{"formula": "strontium and titanium co-doped zinc blende GaN, 16.7 at.% Sr and 16.7 at.% Ti on the cation sublattice", "case": "zero pressure, one Ga32Sr8Ti8N48 SQS", "xc": "r2SCAN+rVV10", "mean Bader charge of Ga [e]": 1.60, "mean Bader charge of Ti [e]": 2.01, "mean Bader charge of Sr [e]": 1.45, "mean Bader charge of N [e]": -1.65}